Simulation summary

DFT-r2SCAN predicts that Pb2HgSe2Te (space group Immm) has a calculated band gap of 0.00 eV. DFT-PBE predicts that Sn6PbSi3 (space group Cm) (-4.5% uniaxial strain along [100]) has a calculated band gap of 0.00 eV. DFT-PBE predicts that PtFeNiAl (space group F-43m) has a calculated band gap of 0.00 eV. MS2 predicts that HfZr2SiO8 (space group C2/m) (-1% uniaxial strain along [100]) has a calculated band gap of 2.82 eV. GW (G0W0@PBE) predicts that Sc2ZnSnO6 (space group P-6m2) (at 8 GPa) has a calculated band gap of 1.72 eV. DFT-PBEsol gives Ge2SiN4 (space group Cc) (-1.2% biaxial strain in the (001) plane) a calculated band gap of 2.76 eV. DFT-HSE06 predicts that orthorhombic perovskite BTO has a calculated band gap of 3.60 eV. When BaTiO3 (P4mm) is measured, the band gap is 3.3 eV (n-type). DFT-HSE06 gives BiGaO3 (space group I4/mcm) a calculated band gap of 2.46 eV. LAK gives Ta4WN5 (space group P-6m2) a calculated band gap of 0.00 eV. vdW-DF-cx gives ZrHg3 (space group Pm-3m) (on the lattice of ZrIr3) a calculated band gap of 0.00 eV. DFT-PBEsol gives LaSb5O12 (space group R-3m) (+0.5% biaxial strain in the (0001) plane) a calculated band gap of 3.14 eV. rVV10 gives WMoP2Br2 (space group P-6m2) (at 1 GPa) a calculated band gap of 0.00 eV.